Relaxed structures from a DFT study of the gas-phase protolysis Hf(CH3O)4 + HBr → Hf(CH3O)3Br + CH3OH

They can include metastable forms and fragments. Learned potentials proposed many of the starting structures.

A free molecule (1 Br, 3 C, 9 H, 1 Hf and 3 O atoms, singlet), relaxed in ωB97X-D3(BJ):
17
pbc="F F F"
Hf -0.334 -0.45 0.647
Br -1.331 -1.778 2.559
C 0.51 -2.456 -1.844
H 1.591 -2.363 -2.048
H -0.043 -2.165 -2.755
H 0.286 -3.513 -1.625
O 0.141 -1.649 -0.765
C 2.369 1.175 1.646
H 2.6 0.99 2.709
H 2.222 2.26 1.506
H 3.236 0.859 1.041
O 1.222 0.471 1.27
C -2.523 1.756 -0.486
H -2.729 1.563 -1.553
H -2.109 2.775 -0.389
H -3.478 1.714 0.065
O -1.629 0.81 0.022

The products' complex (1 Br, 4 C, 13 H, 1 Hf and 4 O atoms, singlet), relaxed in ωB97X-D3(BJ):
23
pbc="F F F"
Hf 0.498 -0.015 0.456
C 1.011 -1.645 -2.246
H 1.52 -0.778 -2.704
H 0.127 -1.89 -2.862
H 1.699 -2.508 -2.281
O 0.632 -1.376 -0.926
C -2.094 1.775 0.173
H -2.589 2.252 1.037
H -2.878 1.441 -0.53
H -1.479 2.54 -0.336
O -1.315 0.688 0.596
C 2.238 2.533 -0.643
H 1.66 3.464 -0.777
H 2.827 2.357 -1.56
H 2.938 2.675 0.2
O 1.385 1.456 -0.392
C -1.668 -2.297 1.507
H -2.438 -1.573 1.81
H -1.784 -3.247 2.049
H -1.745 -2.48 0.427
O -0.356 -1.762 1.731
Br 1.965 0.046 2.601
H -0.155 -1.654 2.67
